When monoclinic P2SbSe6Tl (#4) is calculated with r²SCAN+rVV10, the shear modulus is 10.2 GPa, the Young's modulus is 26.4 GPa, the Poisson ratio is 0.29, the density is 5.29 g/cm³, the hydrostatic bulk modulus is 21.0 GPa and the universal anisotropy index is 1.5.
We ran r2SCAN meta-GGA on orthorhombic Au6MgSc5 (#71) and found that its shear modulus is 38.9 GPa, its Young's modulus is 104 GPa, its Poisson ratio is 0.34, its density is 10.3 g/cm³, its hydrostatic bulk modulus is 107 GPa and its universal anisotropy index is 0.51.
When tetragonal S5SnSr4 (#79) is calculated with r²SCAN+rVV10, the shear modulus is 31.1 GPa, the Young's modulus is 77.8 GPa, the Poisson ratio is 0.25, the density is 3.88 g/cm³, the hydrostatic bulk modulus is 51.7 GPa and the universal anisotropy index is 0.99.
When Ti2Pd3Au2 (C2/m) is calculated with r2SCAN meta-GGA, the shear modulus is 55.8 GPa, the Young's modulus is 151 GPa, the Poisson ratio is 0.35, the density is 12.1 g/cm³, the hydrostatic bulk modulus is 167 GPa and the universal anisotropy index is 1.1.
When orthorhombic S4Sc2Y (#63) is calculated with r2SCAN meta-GGA, the shear modulus is 47.7 GPa, the Young's modulus is 121 GPa, the Poisson ratio is 0.27, the density is 3.59 g/cm³, the hydrostatic bulk modulus is 88.3 GPa and the universal anisotropy index is 0.29.
We ran r2SCAN meta-GGA on rhombohedral AsSc2Te (#166) and found that its shear modulus is 51.7 GPa, its Young's modulus is 127 GPa, its Poisson ratio is 0.23, its density is 5.29 g/cm³, its hydrostatic bulk modulus is 78.3 GPa and its universal anisotropy index is 0.46.
We ran r²SCAN+U on Bi2ZnCrO6 (Cm) and found that its shear modulus is 41.9 GPa, its Young's modulus is 109 GPa, its Poisson ratio is 0.30, its density is 8.16 g/cm³, its hydrostatic bulk modulus is 87.0 GPa and its universal anisotropy index is 1.5.
We ran r²SCAN+U on cubic CoO6Sr2Ta (#225) and found that its shear modulus is 121 GPa, its Young's modulus is 300 GPa, its Poisson ratio is 0.24, its density is 7.23 g/cm³, its hydrostatic bulk modulus is 191 GPa and its universal anisotropy index is 0.04.
When monoclinic AsSe2TeY4 (#10) is calculated with r²SCAN+rVV10, the shear modulus is 45.0 GPa, the Young's modulus is 113 GPa, the Poisson ratio is 0.26, the density is 5.89 g/cm³, the hydrostatic bulk modulus is 78.3 GPa and the universal anisotropy index is 1.5.
We ran r2SCAN meta-GGA on orthorhombic Ag2BaCrS4 (#23) and found that its shear modulus is 15.6 GPa, its Young's modulus is 41.8 GPa, its Poisson ratio is 0.34, its density is 4.72 g/cm³, its hydrostatic bulk modulus is 41.1 GPa and its universal anisotropy index is 0.43.
When orthorhombic CuPt2Ta (#59) is calculated with r2SCAN meta-GGA, the shear modulus is 93.0 GPa, the Young's modulus is 249 GPa, the Poisson ratio is 0.34, the density is 17.8 g/cm³, the hydrostatic bulk modulus is 254 GPa and the universal anisotropy index is 0.48.
We ran r2SCAN meta-GGA on tetragonal Ag2FeGeS4 (#82) and found that its shear modulus is 18.3 GPa, its Young's modulus is 50.1 GPa, its Poisson ratio is 0.37, its density is 4.58 g/cm³, its hydrostatic bulk modulus is 65.1 GPa and its universal anisotropy index is 0.78.
We ran r2SCAN meta-GGA on AuCu3-type Ga3Lu and found that its shear modulus is 40.4 GPa, its Young's modulus is 103 GPa, its Poisson ratio is 0.28, its density is 8.84 g/cm³, its hydrostatic bulk modulus is 77.3 GPa and its universal anisotropy index is 0.01.
When TlAsF6 (R-3) is calculated with r2SCAN meta-GGA, the shear modulus is 8.1 GPa, the Young's modulus is 21.3 GPa, the Poisson ratio is 0.32, the density is 5.39 g/cm³, the hydrostatic bulk modulus is 20.2 GPa and the universal anisotropy index is 2.1.
When cubic AuNV3 (#221) is calculated with r2SCAN meta-GGA, the shear modulus is 120 GPa, the Young's modulus is 298 GPa, the Poisson ratio is 0.24, the density is 9.48 g/cm³, the hydrostatic bulk modulus is 191 GPa and the universal anisotropy index is 0.01.
When CdAlAsSe (R3m) is calculated with r²SCAN+rVV10, the shear modulus is 27.8 GPa, the Young's modulus is 72.9 GPa, the Poisson ratio is 0.31, the density is 4.85 g/cm³, the hydrostatic bulk modulus is 64.7 GPa and the universal anisotropy index is 0.76.
We ran r2SCAN meta-GGA on tetragonal B2GeNb5 (#140) and found that its shear modulus is 150 GPa, its Young's modulus is 366 GPa, its Poisson ratio is 0.22, its density is 8.04 g/cm³, its hydrostatic bulk modulus is 221 GPa and its universal anisotropy index is 0.05.
We ran r2SCAN meta-GGA on orthorhombic Al5Fe4Zn (#47) and found that its shear modulus is 74.2 GPa, its Young's modulus is 186 GPa, its Poisson ratio is 0.25, its density is 5.44 g/cm³, its hydrostatic bulk modulus is 125 GPa and its universal anisotropy index is 1.0.
We ran r2SCAN meta-GGA on rhombohedral InRh4Y3 (#166) and found that its shear modulus is 40.8 GPa, its Young's modulus is 110 GPa, its Poisson ratio is 0.35, its density is 8.69 g/cm³, its hydrostatic bulk modulus is 126 GPa and its universal anisotropy index is 0.10.
We ran r2SCAN meta-GGA on tetragonal Al2Ir2MgNiTi2 (#115) and found that its shear modulus is 86.6 GPa, its Young's modulus is 224 GPa, its Poisson ratio is 0.29, its density is 8.96 g/cm³, its hydrostatic bulk modulus is 181 GPa and its universal anisotropy index is 1.6.
When tetragonal GaMg4Rh (#140) is calculated with r2SCAN meta-GGA, the shear modulus is 19.2 GPa, the Young's modulus is 52.2 GPa, the Poisson ratio is 0.36, the density is 3.89 g/cm³, the hydrostatic bulk modulus is 62.5 GPa and the universal anisotropy index is 12.
We ran r2SCAN meta-GGA on monoclinic ordered SrIn1.5Al0.5 (#8) and found that its shear modulus is 26.9 GPa, its Young's modulus is 66.3 GPa, its Poisson ratio is 0.23, its density is 5.29 g/cm³, its hydrostatic bulk modulus is 41.5 GPa and its universal anisotropy index is 0.23.
When La2MgPdO6 (P21/c) is calculated with r2SCAN meta-GGA, the shear modulus is 76.0 GPa, the Young's modulus is 195 GPa, the Poisson ratio is 0.29, the density is 6.79 g/cm³, the hydrostatic bulk modulus is 151 GPa and the universal anisotropy index is 0.23.
We ran r2SCAN meta-GGA on monoclinic F2O7Si2Sr4 (#14) and found that its shear modulus is 43.0 GPa, its Young's modulus is 109 GPa, its Poisson ratio is 0.27, its density is 3.95 g/cm³, its hydrostatic bulk modulus is 78.4 GPa and its universal anisotropy index is 0.10.
We ran r2SCAN meta-GGA on orthorhombic Co3Mn4Pt (#47) and found that its shear modulus is 98.3 GPa, its Young's modulus is 252 GPa, its Poisson ratio is 0.28, its density is 9.86 g/cm³, its hydrostatic bulk modulus is 194 GPa and its universal anisotropy index is 0.43.
When tetragonal Fe3Rh4Sc (#123) is calculated with r2SCAN meta-GGA, the shear modulus is 77.6 GPa, the Young's modulus is 205 GPa, the Poisson ratio is 0.32, the density is 9.18 g/cm³, the hydrostatic bulk modulus is 192 GPa and the universal anisotropy index is 0.15.
We ran r²SCAN+rVV10 on rhombohedral CaIn4S8Sn (#160) and found that its shear modulus is 9.8 GPa, its Young's modulus is 27.9 GPa, its Poisson ratio is 0.43, its density is 4.20 g/cm³, its hydrostatic bulk modulus is 63.4 GPa and its universal anisotropy index is 3.6.
We ran r2SCAN meta-GGA on Ca3Ni2PdPt6 (R-3m) and found that its shear modulus is 63.4 GPa, its Young's modulus is 166 GPa, its Poisson ratio is 0.31, its density is 11.9 g/cm³, its hydrostatic bulk modulus is 146 GPa and its universal anisotropy index is 0.41.
We ran r²SCAN+rVV10 on orthorhombic BiEuLi (#62) and found that its shear modulus is 28.8 GPa, its Young's modulus is 67.9 GPa, its Poisson ratio is 0.18, its density is 7.53 g/cm³, its hydrostatic bulk modulus is 34.7 GPa and its universal anisotropy index is 0.25.
When tetragonal ordered Ta4.5Nb0.5Se0.5S1.5 (#99) is calculated with r²SCAN+rVV10, the shear modulus is 58.4 GPa, the Young's modulus is 148 GPa, the Poisson ratio is 0.27, the density is 12.9 g/cm³, the hydrostatic bulk modulus is 92.8 GPa and the universal anisotropy index is 1.6.
We ran r2SCAN meta-GGA on orthorhombic La10Si17 (#44) and found that its shear modulus is 52.4 GPa, its Young's modulus is 128 GPa, its Poisson ratio is 0.22, its density is 4.92 g/cm³, its hydrostatic bulk modulus is 77.1 GPa and its universal anisotropy index is 0.26.
When tetragonal Ba4OP3Rb (#140) is calculated with r²SCAN+rVV10, the shear modulus is 20.0 GPa, the Young's modulus is 50.3 GPa, the Poisson ratio is 0.26, the density is 4.63 g/cm³, the hydrostatic bulk modulus is 34.5 GPa and the universal anisotropy index is 0.24.